Computed values

compound  symmetry  system  method  remark  result
Ti2PS2  R-3m  sheet, 2 layers  vdW-DF3-opt2  -  theoretical energy band gap 0.00 eV
Ta2O5  #55  -  r2SCAN  -  cell parameter a 5.643 Å; b lattice parameter 12.02 Å; length of lattice vector c 3.569 Å
PdNiGe  #129  iron atom occupying a nickel lattice site (Fe_Ni), 25% Fe doping  r2SCAN  -  cell parameter a 3.616 Å; length of lattice vector c 6.278 Å; mean distance between the dopant and its 12 nearest neighbours 2.618 Å; volume change per atom 1.401 %
VPt2SSe5  -  neutral selenium vacancy defect (Va_Se) (site 5 of 5) in a sheet, cell size N_atoms = 27  r2SCAN  -  net μ_spin per cell 3 Bohr magnetons; largest atomic spin magnetic moment 1.238 Bohr magnetons
Cr2S3Se  #156  -  LAK  -  theoretical width of the largest electronic gap close to EF 0.220 eV; theoretical E_gap (HOMO-LUMO) 0.220 eV
(010) Cs2BaI4 surface  #12  12.7 Å thick film  HISS  -  electron affinity χ 1.88 eV
CuNiO2  #194  manganese atom occupying a nickel lattice site (Mn_Ni), substitution level 1/8  r2SCAN  -  density of states N(E) averaged over approximately EF ± 0.4 eV 0.367 states/eV per atom; spin polarization near EF 91.90 %; net μ_spin per cell 11 Bohr magnetons; largest atomic spin magnetic moment 2.955 Bohr magnetons
HgZnSe2  #1  neutral zinc vacancy defect (Vac_Zn) (site 1 of 2), cell size N_atoms = 32  HSE06  doubtful: the run may have ended in a false, metastable or unconverged electronic or spin state  theoretical width of the largest electronic gap close to EF 0.975 eV; theoretical E_gap (HOMO-LUMO) 0.000 eV
(10-10) ScNi2Sb surface  #194  3.6 Å thick film  LDA  doubtful: it includes the strain energy of another functional's geometry  surface energy 2.10 J/m2
(001) Ga2Al surface  #123  12.2 Å thick film  r2SCAN  -  theoretical energy band gap 0.00 eV
SrCu2Se2  P-3m1  (11-20) surface, 8.2 Å film  HSE06  -  theoretical direct gap Eg,dir 1.865 eV
wurtzite-derived Mg2PN3  -  antimony atom occupying a magnesium lattice site (Sb_Mg), 6.25% Sb doping  LDA  -  net μ_spin per cell 0.999 Bohr magnetons; largest atomic spin magnetic moment 0.240 Bohr magnetons
Pd3Au2Al  Cmmm  (010) surface, 6.2 Å film  HSE06  -  E_vac − EF 4.98 eV
(111) L12 ZrPt3 surface  #221  4.6 Å thick film  r2SCAN  -  avg. NN distance rNN 2.699 Å; z_max − z_min of the slab's atomic positions 2.347 Å; minimum distance between any two atoms 2.699 Å
Sr2CoO2Cl2  #139  neutral hydrogen interstitial (H_i), cell size N_atoms = 35  r2SCAN  -  largest displacement of a host atom 0.261 Å
Sr2PdAg  #11  neutral palladium vacancy defect (Vac_Pd), cell size N_atoms = 32  r2SCAN  -  largest displacement of a host atom 0.135 Å
TiPd6Bi  #123  neutral palladium vacancy defect (Vac_Pd) (next to 2 Bi, 8 Pd and 2 Ti), cell size N_atoms = 32  HSE06  -  density of states N(E) averaged over approximately EF ± 0.4 eV 0.405 states/eV per atom
LaTa2Fe3  P4/mmm  (110) surface, 6.4 Å film  AM05  doubtful: it includes the strain energy of another functional's geometry  surface energy 2.21 J/m2
Li3TaO4  #13  neutral lithium vacancy defect (Vac_Li) (site 6 of 6), cell size N_atoms = 48  PBEsol  -  net μ_spin per cell 0.990 Bohr magnetons; largest atomic spin magnetic moment 0.138 Bohr magnetons
(110) Pd5Ge surface  #12  4.4 Å thick film  SOGGA  -  theoretical energy band gap 0.00 eV
Rb2PdH6  Fm-3m  neutral H vacancy, 36-atom cell, from the pure elements  HSE06  doubtful: it includes the strain energy of another functional's geometry  energy of formation 0.91 eV
(100) Ag5F4Br surface  #87  7.8 Å thick film  HSE06  doubtful: the cells may differ in a second way, such as a distortion that only some of them made, so their differences needn't come from the stated change  theoretical energy band gap 2.14 eV
HfZrAg  P4/nmm  (100) surface, 7.7 Å film  HSE06  doubtful: it includes the strain energy of another functional's geometry  surface energy 1.69 J/m2
(001) TiIrGe surface  #62  11.0 Å thick film  mBEEF  -  density of states N(E) averaged over approximately EF ± 0.2 eV 0.649 states/eV per atom